DFT results

| Formula | Space group | System | Method | Remark | Result |
|---|---|---|---|---|---|
| Ca1 Mg1 Sb2 | - | (100)-oriented film, t_film ≈ 9 Å, surface ∥ parent {100}_tet, Li replacing the outermost Mg | DFT-r2SCAN | - | near-Fermi-level density of states (DOS, window half-width ≈ 0.2 eV) 0.406 states/eV per atom |
| O6 Ru2 Zn1 (100) | P4₂/mnm, no. 136 | thickness t = 9.1 Å | DFT-r2SCAN | - | near-Fermi-level density of states (DOS, window half-width ≈ 0.2 eV) 0.554 states/eV per atom |
| Al5 Co1 Mn4 (110) | P4/mmm, no. 123 | thickness t = 3.9 Å | DFT-r2SCAN | - | near-Fermi-level density of states (DOS, window half-width ≈ 0.2 eV) 0.560 states/eV per atom; spin polarization ratio near the Fermi energy -37.55 %; largest local spin magnetic moment μ_spin 3.898 Bohr magnetons |
| Sc4Co2Au | - | (0001) film, about 14 Å thick (on the ordered crystal's own axes), with Zr for the outermost Sc | rev-vdW-DF2 | - | near-Fermi-level density of states (DOS, window half-width ≈ 0.2 eV) 0.650 states/eV per atom |
| V3Mo | Cmcm | - | rev-vdW-DF2 | - | near-Fermi-level density of states (DOS, window half-width ≈ 0.2 eV) 1.342 states/eV per atom |
| Mg1 Ni1 Si1 (110) | Pnma, no. 62 | thickness t = 10.1 Å | DFT-HSE06 | - | near-Fermi-level density of states (DOS, window half-width ≈ 0.2 eV) 0.345 states/eV per atom |
| Cu1 Nb6 Ni1 (100) | I4/mmm, no. 139 | thickness t = 6.9 Å | DFT-HSE06 | - | near-Fermi-level density of states (DOS, window half-width ≈ 0.2 eV) 0.818 states/eV per atom |
| Ge1 Mg2 (101̄0) | P6̄2m, no. 189 | thickness t = 12.3 Å | HSE12 | - | near-Fermi-level density of states (DOS, window half-width ≈ 0.2 eV) 0.174 states/eV per atom |
| Ba1 Co2 N2 | I4/mcm, no. 140 | - | vdW-DF2 | - | near-Fermi-level density of states (DOS, window half-width ≈ 0.2 eV) 0.206 states/eV per atom |
| N4 Nb2 Ta1 Ti1 | P4mm, no. 99 | - | DFT-HSE06 | - | near-Fermi-level density of states (DOS, window half-width ≈ 0.2 eV) 0.360 states/eV per atom |
| Al1 Rh8 (110) | I4/mmm, no. 139 | thickness t = 22.7 Å | DFT-PBEsol | - | near-Fermi-level density of states (DOS, window half-width ≈ 0.2 eV) 1.481 states/eV per atom |
| Al2 Mg1 Zn2 (100) | I4/mmm, no. 139 | thickness t = 7.7 Å | DFT (LDA) | doubtful | near-Fermi-level density of states (DOS, window half-width ≈ 0.2 eV) 0.406 states/eV per atom |
| YNi2Al2 | I4/mmm | (100) surface, 3.9 Å film | HSE12s+SOC | - | near-Fermi-level density of states (DOS, window half-width ≈ 0.2 eV) 0.927 states/eV per atom |
| Co2 Fe3 Ni3 (110) | P4mm, no. 99 | thickness t = 5.2 Å | GAM | - | near-Fermi-level density of states (DOS, window half-width ≈ 0.2 eV) 1.212 states/eV per atom; spin polarization ratio near the Fermi energy -68.54 %; largest local spin magnetic moment μ_spin 3.120 Bohr magnetons |
| ordered Hf₀.₅Ti₁.₅CN | R3m, no. 160 | - | TM | - | near-Fermi-level density of states (DOS, window half-width ≈ 0.2 eV) 0.326 states/eV per atom |
| Ge2 Ni2 Pd4 Si1 (010) | Amm2, no. 38 | thickness t = 5.4 Å | DFT-r2SCAN | - | near-Fermi-level density of states (DOS, window half-width ≈ 0.2 eV) 0.429 states/eV per atom |
| Pt2Cu | - | (0001) film, about 13 Å thick, with Pd for the outermost Pt | DFT-HSE06 | doubtful | near-Fermi-level density of states (DOS, window half-width ≈ 0.2 eV) 0.627 states/eV per atom |
| MgZnGa | C2/m | (010) surface, 8.5 Å film | DFT (LDA) | doubtful | near-Fermi-level density of states (DOS, window half-width ≈ 0.2 eV) 0.431 states/eV per atom |
| Ir2 Mo1 | - | (001)-oriented film, ~11 Å thick ({0001} of the parent hexagonal lattice), outermost Ir replaced by Co | vdW-DF2 | - | near-Fermi-level density of states (DOS, window half-width ≈ 0.2 eV) 0.996 states/eV per atom; spin polarization ratio near the Fermi energy -14.15 %; largest local spin magnetic moment μ_spin 1.237 Bohr magnetons |
| Cu1 Ga1 Zn3 | Cmcm, no. 63 | - | r²SCAN+D3(BJ)-ATM | - | near-Fermi-level density of states (DOS, window half-width ≈ 0.2 eV) 0.195 states/eV per atom |
| Cu1 Ge2 Mn1 Sr1 | I4̄m2, no. 119 | - | DFT-r2SCAN | - | near-Fermi-level density of states (DOS, window half-width ≈ 0.2 eV) 0.299 states/eV per atom; spin polarization ratio near the Fermi energy 9.95 %; largest local spin magnetic moment μ_spin 3.735 Bohr magnetons |
| Al1 N1 Ni1 Sc1 (100) | P4/nmm, no. 129 | thickness t = 6.6 Å | DFT-HSE06 | - | near-Fermi-level density of states (DOS, window half-width ≈ 0.2 eV) 0.291 states/eV per atom |
| CrIr | P4/mmm | (110) surface, 9.3 Å film | TASK | doubtful: the cells may be in different spin or electronic states, so their differences needn't come from the stated change | near-Fermi-level density of states (DOS, window half-width ≈ 0.2 eV) 0.798 states/eV per atom |
| Hf₂PbC MAX phase | - | - | DFT-r2SCAN | - | near-Fermi-level density of states (DOS, window half-width ≈ 0.2 eV) 0.353 states/eV per atom |